DFT results

Within r2SCAN, H_i in a-InGaZnO4 (total charge 0, r(Zn–H) = 1.85 Å, r(H···O) = 2.37 Å to the nearest O) (remark: a learned potential made the glass) is found to have a Bader charge of H of -0.09 e. Within LC-ωPBE-D3(BJ)/SMD//B3LYP-D4, aqueous-phase scission of the silicon–oxygen bond in Si(OSiH3)F2-OSiH3 (a molecular model for SiO2) by the F⁻ ion (3 extra explicit H2O, [etchant] = 1 M, associative pathway) (remark: this method missed its lab check) is found to have a Gibbs energy barrier at 25 °C (largest rise from the reactants or any minimum reached first) of 51.9 kJ/mol and a log10 of the Eyring rate per bond in s⁻¹ (25 °C, 1 mol/L of etchant) of 3.7. A surface Cl atom (bonded to Ti; level with the surface's top heavy atom; one of 3 alike) of chlorinated rutile TiO2(110), with 2.6 terminal Cl and 2.6 bridging Cl per nm² was studied in r²SCAN+rVV10, where its bond length Cl-Ti equals 2.21 Å. Within r²SCAN with HSE06 band edges + a hydrogenic model with r²SCAN's band mass, a substitutional P impurity at the Ti site in cubic SrTiO3 (under the most favourable growth conditions for the dopant, Δμ_P = -0.18 eV and Δμ_Ti = -2.47 eV relative to the elemental phases) (remark: not checked against measurements) is found to have a formation energy with Fermi level at valence band top (charge 0) of 3.12 eV. wurtzite Al0.75Sc0.25N containing 4.17 at.% boron relative to total cations (unstressed, one Al34Sc12B2N48 SQS, uniform polarity inversion across the flat-layer hexagonal state) was studied in LDA (remark: the same calculation in r2SCAN+rVV10 missed its lab check; real films switch at far lower fields), where its intrinsic coercive field from the path's steepest slope (forward) equals 13.3 MV/cm and its intrinsic coercive field from the path's steepest slope (backward) equals 13.0 MV/cm. Within r2SCAN, the recoil ejection of Mo from the surface of Mo(110), with half a layer of O in threefold hollows (2×1) (kick along the outward normal to the Mo atom, which has 10 Mo-Mo and 1 Mo-O bonds to the surface and lies 1.20 Å below the highest atom, 1.12 nm² cell at 0 K) (remark: this method missed its lab check on differences between elements' cohesive energies) is found to have a frozen-atom removal energy (to take neutral Mo far away with every atom frozen) of 7.70 eV. Within HSE06, interstitial Sb diffusion in diamond (C) (path: the lowest for long-range travel, charge 0) is found to have a migration barrier of 6.03 eV. the reaction RuH(PF3)4* → Ru(PF3)4* + H* on Ru/Si-terminated CsCl-type RuSi(110) was studied in harmonic transition-state theory on optB88-vdW//rev-vdW-DF2 (remark: the same calculation in rev-vdW-DF2 missed its lab check on barriers; only an estimate, as no saddle converged), where its log10 of the forward rate constant in s⁻¹ (200 °C) equals 7.1, its log10 of the forward rate constant in s⁻¹ (300 °C) equals 8.2, its log10 of the forward rate constant in s⁻¹ (400 °C) equals 8.9 and its log10 of the backward rate constant in s⁻¹ (300 °C, per site at unit coverages) equals 3.2.